At the MACE-MPA-0 (machine-learned potential) level, a neutral Ga vacancy (site 2 of 8) in ordered GaP₀.₈₇₅As₀.₁₂₅ (space group P3m1, #156) (relative to the pure elements, supercell of 48 atoms) shows a defect formation energy of 3.09 eV.
At the r2SCAN level, a neutral Ba vacancy in BaLaNiBiO₆ (space group Cm, #8) (relative to the pure elements, supercell of 40 atoms) shows a defect formation energy of 7.53 eV.